| crystal | symmetry | system | method | result |
|---|---|---|---|---|
| monoclinic ordered Sc0.75Al0.25N | C2/m | under biaxial strain of -0.75% in the (001) plane | DFT (PBEsol) | energy relative to the unstrained cell 1.921 meV/atom; mean in-plane stress, positive in tension -3.714 GPa |
| Mg2SiO4 | Fd-3m | -3.6% biaxial strain in the (001) plane, other dimensions held | MACE-MPA-0+D3(BJ) (machine-learned potential) | energy relative to the unstrained cell 36.63 meV/atom; mean in-plane stress, positive in tension -18.95 GPa |
| monoclinic ZrHf2S2Se4 | C2/m | under biaxial strain of -1% in the (001) plane | r2SCAN+D3(BJ) | energy relative to the unstrained cell 1.229 meV/atom; mean in-plane stress, positive in tension -0.820 GPa |
| monoclinic ScSbSe3 | P2_1/m | uniaxially strained by +1% along [100] | r2SCAN+D3(BJ) | energy relative to the unstrained cell 0.586 meV/atom; uniaxial stress, positive in tension 0.714 GPa |
| tetragonal CdMgSi2P4 | I-4 | under biaxial strain of -1.2% in the (001) plane | DFT (PBEsol) | energy relative to the unstrained cell 1.738 meV/atom; mean in-plane stress, positive in tension -1.132 GPa |
| rhombohedral ordered HgSe0.4Te0.6 | R3m | uniaxially strained by +1.5% along [1-100] | r2SCAN meta-GGA | energy relative to the unstrained cell 0.782 meV/atom; uniaxial stress, positive in tension 0.548 GPa |
| RuIn3 | P42/mnm | +3.6% shear strain between [001] and [110] | PET-MAD-S 1.6 (machine-learned potential) | energy relative to the unstrained cell 6.510 meV/atom; shear stress 2.547 GPa |
| hexagonal CaS | P6_3/mmc | uniaxially strained by +0.5% along [11-20] | MACE-MPA-0 (machine-learned potential) | energy relative to the unstrained cell 0.143 meV/atom; uniaxial stress, positive in tension 0.388 GPa |
| triclinic AlGaHgS3Se | P1 | under biaxial strain of -3% in the (010) plane | SevenNet-l3i5 (machine-learned potential) | energy relative to the unstrained cell 9.350 meV/atom; mean in-plane stress, positive in tension -2.100 GPa |
| monoclinic AlInSe2Te | Cm | +1.6% biaxial strain in (001), no Poisson relaxation | r2SCAN+rVV10 | energy relative to the unstrained cell 5.313 meV/atom; mean in-plane stress, positive in tension 1.972 GPa |
| epsilon-In2S3 | - | shear strain of +3% between the [0001] and [1-100] directions | DFT (PBEsol) | energy relative to the unstrained cell 1.240 meV/atom; shear stress 0.602 GPa |
| trigonal Ge3SeTe2 | P3m1 | under biaxial strain of +1.2% in the (0001) plane | PET-OMat-S (machine-learned potential) | energy relative to the unstrained cell 1.528 meV/atom; mean in-plane stress, positive in tension 0.795 GPa |